Calculated properties

| formula | space group | system | method | remark | result |
|---|---|---|---|---|---|
| Hg4SSe2Te | No. 121 | - | DFT-r2SCAN | - | density 7.709 g/cm³; mean distance to the nearest neighbour 2.671 Å; lattice constant a 6.230 Å; lattice constant c 24.86 Å |
| LiNbIrAl | No. 216 | - | DFT-PBEsol | without LO-TO splitting | top optical phonon 459 cm⁻¹ |
| Nb3MoAl4 | No. 25 | - | DFT-r2SCAN | - | density of states within about 0.4 eV of the Fermi level 0.666 states/eV per atom |
| chalcopyrite AgGaS2 | I-42d | +1.6% biaxial strain in the (110) plane, other dimensions held | DFT-PBEsol | doubtful: two programs disagree under PBEsol | energy relative to the unstrained cell 4.896 meV/atom |
| MoGa2 | No. 180 | - | PET-OMAD-S (machine-learned potential) | - | volume 17.4 Å³ per atom |
| Ti2CoNiSi4 | Pm | - | SevenNet-l3i5 (machine-learned potential) | doubtful: it relaxed to a cell whose proportions differ from the given one's by over 8% | volume 13.4 Å³ per atom |
| Hf3Zr3CoBi2 | No. 189 | -1% biaxial strain parallel to (0001) | PBEsol+DMFT | - | largest lasting moment of a d shell in the paramagnet 0.149 μB; largest instantaneous moment of a d shell 1.456 μB; mass enhancement of the quasiparticles 1.057 |
| RnF3 | P21/c | on the lattice of XeF3 | rVV10 | - | mean electron mass 1.28 electron masses |